* polar orthorhombic ZrO₂ doped with 3.12% Mg (cation-site basis) with both compensating (1.56%) and uncompensated (3.12%) vacancies on the O sites, unstressed, one Zr₃₁MgO₆₁ special quasi-random structure, single-domain, long axis labelled 1, positive 3 along the polarization relative to the fluorite parent phase: r2SCAN meta-GGA (remark: not checked against measurements) elastic stiffness coefficient c11 (Voigt notation) 314 GPa, elastic stiffness coefficient c22 (Voigt notation) 365 GPa, elastic stiffness coefficient c33 (Voigt notation) 362 GPa, elastic stiffness coefficient c23 (Voigt notation) 120 GPa, elastic stiffness coefficient c13 (Voigt notation) 96 GPa, elastic stiffness coefficient c12 (Voigt notation) 122 GPa
* polar orthorhombic ZrO₂ doped with 3.12% Sr (cation-site basis) with both compensating (1.56%) and uncompensated (1.56%) vacancies on the O sites, unstressed, one Zr₃₁SrO₆₂ special quasi-random structure, single-domain, long axis labelled 1, positive 3 along the polarization relative to the fluorite parent phase: DFT-LDA (remark: not checked against measurements) elastic stiffness coefficient c11 (Voigt notation) 376 GPa, elastic stiffness coefficient c22 (Voigt notation) 361 GPa, elastic stiffness coefficient c33 (Voigt notation) 349 GPa, elastic stiffness coefficient c23 (Voigt notation) 124 GPa, elastic stiffness coefficient c13 (Voigt notation) 128 GPa, elastic stiffness coefficient c12 (Voigt notation) 157 GPa